DFT results

[PBEsol] Mg2CdZn2S5 [I-4m2]: Debye temperature from elastic constants = 308.0 K
[PBEsol] Bi2InSe4Cl [C2/m]: Debye temperature from elastic constants = 193.9 K
[HSE06] AlAsO4 (aluminium arsenate) [P2/c]: Debye temperature from elastic constants = 881.1 K
[PBEsol] ZrNbMoRu [F-43m]: Debye temperature from elastic constants = 396.8 K
[HISS] CaInSnH [P3m1]: Debye temperature from elastic constants = 258.0 K
[PBEsol] KNaLiVSe4 [I-4]: Debye temperature from elastic constants = 141.7 K
[PET-OMAD-S (machine-learned potential)] TiSi2O6 [C2]: Debye temperature from elastic constants = 377.9 K
[PBEsol] PbZn3S4 [I-42m]: Debye temperature from elastic constants = 139.1 K